## initially bare amorphous HfO2, then modified (O replaced by 2 Cl: 0.8 per nm²), recoil ejection of Cl from the surface, kick along the outward normal to the Cl atom, which has 2 Cl-Hf bonds to the surface and lies 0.44 Å below the highest atom, 1.19 nm² cell at 0 K
HSE06 on r2SCAN geometries results
remark: not checked against measurements; a learned potential made the glass
single-point removal energy of neutral Cl with no geometry optimization: 5.67 eV

## H-terminated Si0.5Ge0.5(100)-(2×1) (one H per dimer atom) after addition of 3.3 HCl per nm², recoil ejection of H from the surface, H bonded to 1 surface Ge atom and 2.10 Å lower than the highest atom, initial velocity along the outward normal, 1.22 nm² supercell, T = 0 K
HSE06 on r2SCAN geometries results
remark: not checked against measurements
single-point removal energy of neutral H with no geometry optimization: 3.16 eV